Within r2SCAN, Cs2HgSe in Fm-3m is found to have a formation energy of -0.9 eV per atom.